Computed values

| Crystal | Symmetry | Case | Method | Remark | Result |
|---|---|---|---|---|---|
| Hf4Ti3N7 | R3m | C substituting for N (site 5 of 7), 14.3% C | DFT-r2SCAN | - | a 3.149 Å; average bond length at the dopant site (6 nearest neighbors) 2.247 Å; lattice volume change on a per-atom basis 1.254 % |
| ZnIn2VO6 | P1 | neutral vanadium antisite on the In site (site 1 of 2), supercell of 30 atoms | r2SCAN+D3(BJ)-ATM | - | total spin magnetic moment of the cell 5 μB; largest local spin magnetic moment μ_spin 1.451 μB |
| Ti3Te2 | I4/mmm | nanosheet, 1 layer thick | mBEEF | doubtful: it includes the strain energy of another functional's geometry | formation energy from the elements -0.59 eV atom⁻¹ |
| MnPd3Au2Ni6 | Pmm2 | - | DFT-r2SCAN | doubtful: it includes the strain energy of another functional's geometry | mixing energy relative to MnPd5Ni6 and MnAu5Ni6 in the Pmm2 structure -6.322 meV atom⁻¹ |
| ScV4Ru5 | P4/mmm | - | DFT-r2SCAN | - | electronic density of states near the Fermi level (within about 0.2 eV) 1.109 states/eV per atom |
| SrIrIn2Ga2 | Pmma | (001)-oriented surface, 21.8 Å slab | DFT-HSE06 | - | vacuum work function 3.07 eV |
| NbW3Se6Te2 | Pm | Ta substituting for W (site 1 of 3), 1 in 6 | DFT-HSE06 | doubtful: it includes the strain energy of another functional's geometry | ΔE_sub -0.90 eV |
| Co7Ge2Si2 | P-6m2 | neutral Co antisite on the Si site, 33-atom host supercell, chemical potentials taken from the elemental phases | DFT-r2SCAN | - | E_form 1.29 eV |
| Ti4CoZn3 | P4/mmm | (110) surface, 4.3 Å film | HSEsol | - | net magnetization 0.50 μB per atom |
| TiWMn4 | F-43m | Zr substituting for Ti, on 1 of 4 sublattice sites | DFT-PBEsol | - | electronic density of states near the Fermi level (within about 0.4 eV) 1.435 states/eV per atom |
| BaIr2Ga9 | P6/mmm | neutral missing Ir atom, supercell of 24 atoms | MS-B86bl | - | electronic density of states near the Fermi level (within about 0.4 eV) 0.332 states/eV per atom |
| Mg2Cd2SeTe3 | Pm | - | BLYP+D3 | - | formation energy from the elements -0.85 eV atom⁻¹ |
| Zr5Pb3O | P6_3/mcm | neutral missing Zr atom (17-fold site), supercell of 36 atoms | WC | - | electronic density of states near the Fermi level (within about 0.4 eV) 0.560 states/eV per atom |
| GaAlSeS | P-3m1 | nanosheet, 1 layer thick | HSE06+D3 | doubtful | electron affinity 3.32 eV |
| CoPdNi4B2 | Pm | - | HSE03 | - | electronic density of states near the Fermi level (within about 0.4 eV) 0.427 states/eV per atom; spin polarization around the Fermi energy -23.32 %; largest local spin magnetic moment μ_spin 2.212 μB |
| Mg2CoAl3 | P6_3/mmc | neutral missing Mg atom, supercell of 36 atoms | DFT-r2SCAN | - | electronic density of states near the Fermi level (within about 0.4 eV) 0.512 states/eV per atom |
| Rh3Co7 | Amm2 | (010)-oriented surface, 12.8 Å slab | DFT-PBEsol | - | net magnetization 1.44 μB per atom |
| KTlTe2 | I4/mcm | - | DFT-r2SCAN | - | formation energy from the elements -0.67 eV atom⁻¹ |
| Ti3VFe4 | P4/mmm | - | MACE-MPA-0 (machine-learned potential) | - | B0 172 GPa |
| Ba2SrCd6N6 | P-31m | - | PET-MAD-S 1.6 (machine-learned potential) | - | transverse acoustic velocity vT in polycrystalline form 2.659 km/s; Debye temperature (elastic) 339.0 K |
| Sr3Ga4 | Immm | (100) surface, 4.3 Å film | DFT-PBEsol | - | specific surface energy 0.74 J m-2 |
| PbCdOCl2 | P2_1/c | - | HSEsol | - | calculated E_gap 4.35 eV |
| KCNS | - | (010) film, about 13 Å thick, with Te for the outermost S | MS2 | - | electron affinity 1.69 eV |
| MgS2C2O6F6 | R-3 | nanosheet, 1 layer thick | r2SCAN+D3(BJ) | - | average electron effective mass 0.73 m₀ |